First-principles data

1. Si(100)-(2×1):H with one H per dimer Si atom, one impact of a neutral 50 eV Ar atom, incident along the normal, on a line that passes 1.92 Å from Si 1.2 Å below the top and 0.14 Å from Si 2.5 Å below the top, slab at 0 K, depths below the host's highest atom, negative above it: r²SCAN molecular dynamics (remark: the slab is thin for this impact; one trajectory, not a mean) depth of the projectile (at 0.8 fs) -2.72 Å, depth of the projectile (at 5 fs) -2.07 Å, depth of the projectile (at 9.2 fs) -1.42 Å, depth of the projectile (at 13.4 fs) -0.77 Å, depth of the projectile (at 17.7 fs) -0.12 Å, depth of the projectile (at 22.1 fs) 0.53 Å